Computed values

We ran r2SCAN meta-GGA on La2Fe3CoGe4 [C222] and found that its formation energy is -0.46 eV/atom.
When CuBiBaF7 [P1, No. 1] is calculated with r2SCAN meta-GGA, the density is 6.21 g/cm³, the energy above competing phases is 19 meV/atom and the cohesive energy is 4.30 eV/atom.
We ran r2SCAN meta-GGA on the (101) surface of ScFe2Ir4Zn [P4/mmm] and found that its surface energy is 2.48 J/m2.
We ran r2SCAN meta-GGA on the (110) surface of Zr4Sb3 [I-43d] and found that its work function is 3.22 eV.
We ran r2SCAN+rVV10 on GeTa2O7 [Ibam] and found that its net magnetic moment is 0.00 μB/atom.
We ran r2SCAN meta-GGA on wurtzite boron nitride (21-30) and found that its surface energy is 2.34 J/m2.
When AlN2O6F [R-3, No. 148] is calculated with r2SCAN+rVV10, the volume is 11.6 Å³/atom.
When MoNiO3 [Pm, No. 6] is calculated with r2SCAN+U, the volume is 10.8 Å³/atom.
We ran r2SCAN meta-GGA on Cs2GeSi [Ibca] and found that its theoretical band gap is 1.31 eV.
We ran r2SCAN meta-GGA on Cu2Fe2Mg2BaP4 [I4mm, No. 107] and found that its net magnetic moment is 0.00 μB/atom.
We ran r2SCAN+U on V3Li5O6F2 [Pmma, No. 51] and found that its volume is 8.8 Å³/atom.
We ran DFT-LDA on GaMn3Nb3Ge2 [P-62m, No. 189] and found that its bulk modulus is 206 GPa.
When RuNb3 [P4/mmm, No. 123] is calculated with r2SCAN meta-GGA, the formation energy is -0.25 eV/atom.
We ran r2SCAN+U on Mo2ScFeMg2O8 [Pmma, No. 51] and found that its net magnetic moment is 0.00 μB/atom.
When Ti7Fe17O32 [P1, No. 1] is calculated with r2SCAN+U, the formation energy is -2.17 eV/atom.
We ran r2SCAN+U on Mn4B6PoO12 [I-43m, No. 217] and found that its net magnetic moment is 0.00 μB/atom.
When Cr3Y2S12 [P-1, No. 2] is calculated with HSE06 hybrid DFT, the theoretical band gap is 0.81 eV.
When Co3Pd4 [I4/mmm] (double counting: fixed, bands: r2scan, kelvin: 600) is calculated with r2SCAN+DMFT at 600 K with a fixed double counting, the magnetic ions' share of the states at the poorer edge of the gap by DMFT, taken as 0 if there is no gap or a wide band sets it is 0.00 %.
When AlGaMgO4 [P4122, No. 91] is calculated with r2SCAN meta-GGA, the theoretical band gap is 4.50 eV.
When AlSr2S3 [P2/c, No. 13] is calculated with r2SCAN meta-GGA, the volume is 26.8 Å³/atom.
We ran r2SCAN meta-GGA on SnNiTh [F-43m, No. 216] and found that its formation energy is -0.73 eV/atom.
We ran r2SCAN+rVV10 on VBS3 [R-3, No. 148] (remark: the magnetic order is undecided) and found that its net magnetic moment is 0.00 μB/atom.
We ran HSE06 hybrid DFT on MnCu2Cl4 [I-42m, No. 121] (remark: the magnetic order is undecided) and found that its net magnetic moment is 0.71 μB/atom.
We ran DFT (PBEsol) on Ru3MnTc3B3 [P63mc, No. 186] and found that its formation energy is -0.28 eV/atom.